Calculated properties

compound & space group & case & theory & remark & isotropic ⁶⁹Ga hyperfine coupling a [MHz] & axial ⁶⁹Ga hyperfine coupling b (A∥ = a + 2b) [MHz] \\
\hline
wurtzite gallium nitride & P63mc, #186 & Be-vacancy pair (Be_Ga–Vac_Ga), charge -2, spin 1, about C1 symmetry, nucleus: Ga with 4 N at 1.92 to 1.99 Å, 3.74 Å from the atom with the most spin & HSE06 & the isotropic part lacks core polarization & -48.7 & 0.41 \\